First-principles data

We ran PET-OMat-S (machine-learned potential) on ZrPtSi2 [Pmma] and found that its bulk modulus is 130 GPa. When CoCu2Sn [Pmmn] is calculated with PET-OMat-S (machine-learned potential), the bulk modulus is 130 GPa. We ran PET-OMat-S (machine-learned potential) on Ti3Sn [Pm-3m] and found that its bulk modulus is 95 GPa. When rhombohedral lanthanum oxyfluoride is calculated with GGA-PBE, the bulk modulus is 107 GPa. When Ti3Nb2N5 [R-3m] is calculated with SevenNet-0 (machine-learned potential), the bulk modulus is 269 GPa. We ran MACE-MPA-0+D3(BJ) (machine-learned potential) on TlGaSeTe [R3m] and found that its bulk modulus is 28 GPa. When B4SbAs2P [P-42m] is calculated with PET-OMat-S (machine-learned potential), the bulk modulus is 122 GPa. Experiment gives Ti (hcp, P63/mmc) a bulk modulus of 107 GPa (polycrystal). When face-centered cubic titanium is calculated with LDA, the bulk modulus is 124 GPa. When Ag2GeWSe6 [R3] is calculated with PET-OMat-S (machine-learned potential), the bulk modulus is 44 GPa. We ran LDA on YCd4BiO4 [P4/mmm] and found that its bulk modulus is 89 GPa. When Al4SbAs3 [P-43m] is calculated with PBEsol+D3(BJ), the bulk modulus is 71 GPa. We ran PET-OMat-S (machine-learned potential) on PdFe [P-6m2] and found that its bulk modulus is 162 GPa. When MgCd2ZnS4 [P3m1] is calculated with PET-MAD-S 1.6 (machine-learned potential), the bulk modulus is 62 GPa. We ran PET-OMat-S (machine-learned potential) on TaSi7C8 [R3m] and found that its bulk modulus is 204 GPa. We ran GGA-PBEsol on B2 ScCd [Pm-3m] and found that its bulk modulus is 77 GPa. Experiment gives InN (wurtzite, P63mc) a bulk modulus of 144 GPa (X-ray diffraction). When InN [P63/mmc] is calculated with PET-OMAD-S (machine-learned potential), the bulk modulus is 162 GPa.